Simulation summary

According to DFT-r2SCAN, the (311) facet of fluorite-type PtSn2 (Fm-3m) (3.9 Å thick film) has a mean NN distance of 2.600 Å, a distance between the top and bottom atomic planes of the slab of 3.334 Å and a minimum nearest-neighbour distance of 2.600 Å.

At the DFT-r2SCAN level, the (110) facet of ordered PdGe0.5Si0.5 (P4mm) (4.8 Å thick film) shows a mean NN distance of 2.474 Å, a distance between the top and bottom atomic planes of the slab of 2.570 Å and a minimum nearest-neighbour distance of 2.434 Å.